[r2SCAN] Ni₄Zn₃Sn (I4/mmm, tetragonal): minimum nickel–zinc bond distance d_min = 2.47 Å, minimum nickel–tin bond distance d_min = 2.59 Å
[r2SCAN+rVV10 shifted to the HSE06 gap] SrAl2SnS6 (C2/c): theoretical absorption onset energy minus bandgap = 0.19 eV, direct absorption edge (α = 10 μm⁻¹) = 2.72 eV, direct contribution to the absorption coefficient at 589 nm = 1.4 per μm, photovoltaic efficiency limit of a 0.5 μm film from direct optical transitions = 21.9 %
[r2SCAN+U+rVV10] InCrSnCl₆ (P312, trigonal): formation energy = -1.2 eV/atom
[r2SCAN] Ni₂RhZn₃ (Cmmm, orthorhombic): spectral extent of optical hyperbolicity = 0.00 eV, average interband dielectric loss factor ε″ over the 800–2500 nm band = 32
[r2SCAN] FePd₂ (Immm, orthorhombic): formation energy = -0.2 eV/atom
[r2SCAN+U] Zn2NiTeO6 (C2/c): mean local plus induced spin moment per Ni atom = 2 Bohr magnetons
[r2SCAN] SrRuZn₃ (C2/m, monoclinic): mean net atomic charge of Sr from Bader analysis = 1.33 e, mean net atomic charge of Ru from Bader analysis = -0.89 e, mean net atomic charge of Zn from Bader analysis = -0.15 e
[r2SCAN] Rh₂Pt₉Au (P4/mmm, tetragonal): partial DOS of Rh 4d states at E_F per eV and Rh atom = 1.59, partial DOS of Pt 5d states at E_F per eV and Pt atom = 1.04, partial DOS of Au 5d states at E_F per eV and Au atom = 0.37
[r2SCAN] Ba2LuO3Br (P4/nmm): minimum lutetium–oxygen bond distance d_min = 2.08 Å, minimum barium–oxygen bond distance d_min = 2.53 Å, minimum lutetium–bromine bond distance d_min = 3.26 Å
[r2SCAN+rVV10] RbLiUTe₃ (P2₁/m, monoclinic): average volume per atom = 36 Å³ per atom
[r2SCAN] Sc₂ZrNbO (P4/mmm, tetragonal): colour parameter L* = 80, a* value = 1, CIE b* = 5, C* = 5
[r2SCAN+rVV10] Na2AgSrBr5 (Cmc21): E_above_hull = 80 meV atom⁻¹, cohesive energy = 3.27 eV/atom, density = 3.76 g/cm^3